With DFT (r2SCAN), we obtain for MgTiNi2Si2 (P21/m, #11) a ρ_calc of 5.06 g/cm3, an energy above the convex hull of competing phases of 18 meV/atom, a cohesive energy E_c of 4.80 eV atom⁻¹ and a DOS(E_F) of 0.48 per eV per atom. Calculations on Pd3CrS4 (P42/m, #84) with DFT (r2SCAN) yield a net spin moment of 0.0 μB per atom. With r²SCAN+rVV10, we obtain for ZnAl4TcS8 (Cm, #8) a volume of 18 Å³/atom. With DFT (r2SCAN), we obtain for CoWN2 (P63mc, #186) (no spin) a volume of 10 Å³/atom.